{"formula": "InO", "sg": "I4/mmm, No. 139", "xc": "HSE06", "theoretical band gap [eV]": 1.63}
{"formula": "CsLaO2", "sg": "R-3m, No. 166", "xc": "HSE06", "theoretical least direct gap [eV]": 3.98}
{"formula": "Sm3TaO7", "sg": "Amm2, No. 38", "xc": "GGA-PBEsol", "energy of formation [eV per atom]": -3.40}
{"formula": "Hg2P2Se6", "sg": "P-1, No. 2", "xc": "r²SCAN", "density-of-states mass of the electrons [mₑ]": 0.47, "electron mass in the lightest direction [mₑ]": 0.18, "electron mass in the heaviest direction [mₑ]": 0.90, "electrons' distance to the next band at their edge [eV]": 0.56, "density-of-states mass of the holes [mₑ]": 1.38, "hole mass in the lightest direction [mₑ]": 0.30}
{"formula": "NaN3", "sg": "C2/m, No. 12", "xc": "PBEsol, of the electrons alone, at long wavelengths", "refractive index": 1.539, "birefringence": 0.432, "measured": "NaN3 (R-3m): refractive index 1.38 (in the basal plane), size of the birefringence 0.36 (at 589 nm)"}
{"formula": "tellurite (TeO2)", "xc": "r²SCAN+rVV10", "static permittivity": 17.0, "measured": "TeO2 (P41212): static permittivity 23.44 (single crystal)"}
{"formula": "Ba7Ir12B12", "sg": "R-3m, No. 166", "xc": "r²SCAN", "remark": "the magnetic order is undecided", "largest atomic moment [μB]": 0.02, "magnetisation [T]": 0.02, "size of the spin polarisation at Fermi level [%]": 3}
{"formula": "AuBI4", "sg": "P-42c, No. 112", "case": "temperature: 300, bands: hse06, carriers: holes, doping: 19", "xc": "phonons at Γ and the response to a field (r²SCAN+rVV10)", "polar phonon's effective energy [meV]": 6}
{"formula": "CeRuSn", "sg": "C2/m, No. 12", "xc": "isotropic Eliashberg theory in PBEsol", "superconducting temperature by isotropic Eliashberg theory [K]": 0.0}
{"formula": "Hg2O", "sg": "P-1, No. 2", "case": "temperature: 600, doping: 20", "xc": "r²SCAN", "conductivity mass with 10²⁰ electrons per cm³ at 600 K [mₑ]": 0.43, "complexity factor with 10²⁰ electrons per cm³ at 600 K": 1.5, "peak power factor with electrons at 600 K for 10 fs along the best axis [μW/(cm K²)]": 21.7, "conductivity mass with 10²⁰ holes per cm³ at 600 K [mₑ]": 0.69, "complexity factor with 10²⁰ holes per cm³ at 600 K": 9.1, "peak power factor with holes at 600 K for 10 fs along the best axis [μW/(cm K²)]": 133.0}
{"formula": "Ba2LaSbO6", "sg": "R-3", "xc": "GGA-PBEsol", "density [g/cm³]": 6.59}
{"formula": "RaSrHg", "sg": "I4mm, No. 107", "xc": "r²SCAN", "volume [Å³ per atom]": 44.0}